Compound & Symmetry & System & Theory & Remark & Result \\
\hline
rhombohedral hafnium niobium chromium carbide Hf$_{2}$NbCr$_{2}$C$_{5}$ & R3m, no. 160 & neutral Hf-on-Nb antisite, 40-atom simulation cell & GGA-PBEsol & - & D(E) averaged from about 0.4 eV below to about 0.4 eV above E$_{F}$ 0.406 states/eV per atom; spin polarization P close to the Fermi level 15.47 %; net spin magnetisation per cell 7.301 Bohr magnetons; maximum local spin moment 1.405 Bohr magnetons \\
rhombohedral intermetallic Sc$_{4}$AgCu$_{2}$Ga & R$\bar{3}$m, no. 166 & Li substituting for Ag, 1-in-4 replacement & MS-B86bl & - & D(E) averaged from about 0.4 eV below to about 0.4 eV above E$_{F}$ 0.756 states/eV per atom \\
Ti5Ge3O & P63/mcm & - & r2SCAN meta-GGA & - & D(E) averaged from about 0.4 eV below to about 0.4 eV above E$_{F}$ 0.531 states/eV per atom \\
orthorhombic intermetallic Pt$_{3}$Au & Pmmm, no. 47 & neutral vacant Pt site (next to 2 Au and 10 Pt), 32-atom simulation cell & HSEsol & - & D(E) averaged from about 0.4 eV below to about 0.4 eV above E$_{F}$ 0.827 states/eV per atom \\
monoclinic hafnium nickel phosphide Hf$_{2}$NiP & P2$_{1}$/m, no. 11 & - & OFR2 & - & D(E) averaged from about 0.4 eV below to about 0.4 eV above E$_{F}$ 0.618 states/eV per atom \\
CrFe2Ni5 & I4/mmm & - & r2SCAN meta-GGA & doubtful: it relaxed to a cell whose proportions differ from the given one's by over 8% & D(E) averaged from about 0.4 eV below to about 0.4 eV above E$_{F}$ 0.787 states/eV per atom; spin polarization P close to the Fermi level -21.40 %; VRH shear modulus G 81.35 GPa; VRH Young's modulus 211.6 GPa; elastic constant C$_{11}$ 299.1 GPa; elastic constant C$_{12}$ 58.37 GPa \\
hexagonal intermetallic YIr$_{2}$ & P6$_{3}$/mmc, no. 194 & Ta substituting for Y, 8.33% Ta doping & HSE12 & - & D(E) averaged from about 0.4 eV below to about 0.4 eV above E$_{F}$ 0.381 states/eV per atom \\
Y8BTe4Se3 & R-3m & - & r2SCAN+SOC & - & D(E) averaged from about 0.4 eV below to about 0.4 eV above E$_{F}$ 0.344 states/eV per atom \\
tetragonal intermetallic Ca$_{2}$Pt$_{4}$AgGa$_{3}$ & P$\bar{4}$m2, no. 115 & neutral vacant Pt site (site 1 of 3), 30-atom simulation cell & r2SCAN meta-GGA & - & D(E) averaged from about 0.4 eV below to about 0.4 eV above E$_{F}$ 0.372 states/eV per atom \\
triclinic indium aluminum antimonide In$_{2}$AlSb$_{3}$ & P1, no. 1 & Ge substituting for Al, 1-in-6 replacement & DFT-LDA & - & D(E) averaged from about 0.4 eV below to about 0.4 eV above E$_{F}$ 0.403 states/eV per atom \\
rhombohedral scandium bismuth telluride Sc$_{2}$BiTe & R$\bar{3}$m, no. 166 & neutral vacant Te site, 28-atom simulation cell & HSE06 hybrid DFT & - & D(E) averaged from about 0.4 eV below to about 0.4 eV above E$_{F}$ 0.439 states/eV per atom \\
hexagonal nickel zinc silicide Ni$_{3}$ZnSi$_{2}$ & P6/mmm, no. 191 & neutral vacant Si site, 36-atom simulation cell & WC & - & D(E) averaged from about 0.4 eV below to about 0.4 eV above E$_{F}$ 0.447 states/eV per atom \\
Zr3TaS8 & R-3m & - & r2SCAN+rVV10+SOC & - & D(E) averaged from about 0.4 eV below to about 0.4 eV above E$_{F}$ 0.321 states/eV per atom \\
tetragonal scandium cobalt nickel carbide ScCo$_{2}$NiC & P4/mmm, no. 123 & neutral vacant Ni site, 30-atom simulation cell & HSE06 hybrid DFT & - & D(E) averaged from about 0.4 eV below to about 0.4 eV above E$_{F}$ 0.327 states/eV per atom \\
YHfZn2 & P4/mmm & - & r2SCAN+rVV10 & - & D(E) averaged from about 0.4 eV below to about 0.4 eV above E$_{F}$ 0.618 states/eV per atom \\
trigonal C3 N5 Nb5 V3 & P3m1, no. 156 & - & LAK & - & D(E) averaged from about 0.4 eV below to about 0.4 eV above E$_{F}$ 0.516 states/eV per atom \\